With HISS, we obtain for a N3≡Ga• dangling bond near the SiO2/GaN polar-face interfaces (0.7 Å into the GaN from interface 1, the Ga face, (0001), of GaN against SiO2, total charge 0, reaction: among the atoms of Ga-H + H′2, a step that breaks Ga-O, Ga-H and H-H and forms Ga-H and H-H) (remark: one path at one site in one model; the products have a lower arrangement; not checked against measurements) a final-state energy E_FS measured from the neutral passivated site and gas-phase H2 at infinite separation of 0.54 eV.